Computed values

According to DFT-PBEsol, randomly placed Ag atoms on Ta sites in elemental tantalum [#229] (3.0 defects per 100 lattice sites) has a minimum interatomic distance r_min for Ag-Ag pairs of 2.83 Å, a minimum interatomic distance r_min for Ag-Ta pairs of 2.84 Å and a minimum interatomic distance r_min for Ta-Ta pairs of 2.77 Å.